Computed values

## intermetallic TiNbNi [Ima2], (0 1 0) surface, d<sub>slab</sub> = 12.1 Å
PBEsol results
surface energy: 2.5 J/m²

## ScAuSnS2Se [Cmcm], (010) surface, 21.0 Å film
r2SCAN+SOC results
remark: doubtful: it includes the strain energy of another functional's geometry
surface energy: 0.3 J/m²

## intermetallic Pd<sub>2</sub>AgZn<sub>6</sub> [P-62m], (10-10) surface, d<sub>slab</sub> = 19.2 Å
HSE06 results
remark: doubtful: it includes the strain energy of another functional's geometry
surface energy: 1.2 J/m²

## intermetallic MgZrSn [P4/nmm], (1 0 0) surface, d<sub>slab</sub> = 10.2 Å
r2SCAN+rVV10 results
surface energy: 1.5 J/m²

## intermetallic BaGaAl [P-6m2], (11-20) surface, d<sub>slab</sub> = 17.7 Å
SCAN+rVV10 results
remark: doubtful: it includes the strain energy of another functional's geometry
surface energy: 1.0 J/m²

## Sc4RuZnGa2 [R-3m], (10-10) surface, 6.7 Å film
r2SCAN+SOC results
remark: doubtful: it includes the strain energy of another functional's geometry
surface energy: 1.6 J/m²

## intermetallic MoNi<sub>5</sub> [P-62m], (10-10) surface, d<sub>slab</sub> = 7.5 Å
LDA results
remark: doubtful: it includes the strain energy of another functional's geometry
surface energy: 3.0 J/m²

## intermetallic Nb<sub>3</sub>WMo<sub>2</sub> [Cm], (0 1 0) surface, d<sub>slab</sub> = 4.8 Å
PET-OMat-S (machine-learned potential) results
surface energy: 2.9 J/m²

## intermetallic ZrPdIn<sub>2</sub> [Cmcm], (0 0 1) surface, d<sub>slab</sub> = 10.4 Å
PBEsol results
surface energy: 1.6 J/m²

## SrRuAgP (strontium ruthenium silver phosphide) [P4/nmm], (1 0 0) surface, d<sub>slab</sub> = 6.0 Å
PBEsol results
surface energy: 1.3 J/m²

## Sc2NiAg [P4/mmm], (110) surface, 9.0 Å film
LDA results
remark: doubtful: it includes the strain energy of another functional's geometry
surface energy: 1.4 J/m²

## Ag<sub>2</sub>CdSiTe<sub>4</sub> [I-42m], (1 0 0) surface, d<sub>slab</sub> = 15.7 Å
MS-PBEl results
remark: doubtful: it includes the strain energy of another functional's geometry
surface energy: 0.3 J/m²

## intermetallic PdNi<sub>5</sub> [P-62m], (10-10) surface, d<sub>slab</sub> = 11.3 Å
r2SCAN results
remark: doubtful: it includes the strain energy of another functional's geometry
surface energy: 2.2 J/m²

## Pb<sub>2</sub>SnSTe<sub>2</sub> [P3m1], (11-20) surface, d<sub>slab</sub> = 11.0 Å
r2SCAN+rVV10+SOC results
surface energy: 0.4 J/m²

## Co<sub>2</sub>GaGe<sub>2</sub> (cobalt gallium germanide) [P-3m1], (0001) surface, d<sub>slab</sub> = 4.7 Å
PBEsol results
surface energy: 1.2 J/m²

## Rb<sub>2</sub>Cd<sub>2</sub>OSe<sub>2</sub> [C2/m], (0 1 0) surface, d<sub>slab</sub> = 6.4 Å
MACE-MPA-0 (machine-learned potential) results
surface energy: 0.4 J/m²

## intermetallic Ta<sub>5</sub>Mn<sub>4</sub>Rh [P4/mmm], (1 0 1) surface, d<sub>slab</sub> = 11.8 Å
vdW-DF-cx results
remark: doubtful: it includes the strain energy of another functional's geometry
surface energy: 3.6 J/m²

## CdHg<sub>2</sub>ZnS<sub>4</sub> (cadmium mercury zinc sulfide) [P3m1], (11-20) surface, d<sub>slab</sub> = 10.1 Å
Stillinger-Weber (force field) results
surface energy: 0.8 J/m²

## La<sub>2</sub>BiTe (lanthanum bismuth telluride) [I4<sub>1</sub>/amd], (1 1 0) surface, d<sub>slab</sub> = 9.2 Å
PBEsol results
surface energy: 0.9 J/m²

## copper indium sulfide [Pna2<sub>1</sub>], (0 1 0) surface, d<sub>slab</sub> = 15.5 Å
r2SCAN results
surface energy: 0.5 J/m²

## MgAgP (magnesium silver phosphide) [F-43m], (1 1 0) surface, d<sub>slab</sub> = 4.3 Å
HSE06 results
surface energy: 0.6 J/m²

## Co<sub>4</sub>Ga<sub>3</sub>Ge (cobalt gallium germanide) [P4/mmm], (1 1 0) surface, d<sub>slab</sub> = 10.0 Å
HSE06 results
remark: doubtful: it includes the strain energy of another functional's geometry
surface energy: 1.0 J/m²

## ScNi [Pm-3m], (110) surface, 8.8 Å film
PBEsol results
surface energy: 1.4 J/m²

## ZrTaC<sub>2</sub> (zirconium tantalum carbide) [P4/nmm], (1 0 0) surface, d<sub>slab</sub> = 9.6 Å
PET-MAD-S 1.6 (machine-learned potential) results
surface energy: 3.4 J/m²

## NaTl<sub>2</sub>CrCl<sub>6</sub> (sodium thallium chromium chloride) [P-3m1], (11-20) surface, d<sub>slab</sub> = 6.9 Å
PBEsol results
surface energy: 0.1 J/m²

## SrHOCl [P6<sub>3</sub>mc], (11-20) surface, d<sub>slab</sub> = 8.2 Å
SevenNet-0 (machine-learned potential) results
surface energy: 0.4 J/m²

## La2Cu3Si [P63/mmc], (10-10) surface, 9.5 Å film
HSE06 results
remark: doubtful: it includes the strain energy of another functional's geometry
surface energy: 0.9 J/m²

## HfTaSi2C4 [P3m1], (11-20) surface, 6.5 Å film
HSE06 results
remark: doubtful: it includes the strain energy of another functional's geometry
surface energy: 1.7 J/m²

## UMoC2 [Pnma], (010) surface, 7.9 Å film
SCAN+rVV10 results
remark: doubtful: it includes the strain energy of another functional's geometry
surface energy: 3.3 J/m²

## Pd4Au4Ag [I4/mmm], (100) surface, 16.9 Å film
EAM (force field) results
surface energy: 1.5 J/m²

## Fe5Co2 [R-3m], (0001) surface, 11.3 Å film
EAM (force field) results
surface energy: 2.0 J/m²

## AgCuO<sub>2</sub> (silver copper oxide) [P2<sub>1</sub>/c], (0 1 0) surface, d<sub>slab</sub> = 9.8 Å
r2SCAN+D4+SOC results
remark: doubtful: it includes the strain energy of another functional's geometry
surface energy: 1.5 J/m²